Simulation summary

Formula	Case	Theory	Remark	Energy to split into adsorbed clusters of 3 and 2 atoms [eV]
5-atom Sn cluster on Ru(0001) covered by a full monolayer of H in fcc hollow sites	lowest form found, unreacted with the surface	DFT (PBEsol)	the same calculation in r2SCAN+rVV10 missed its lab check	-0.13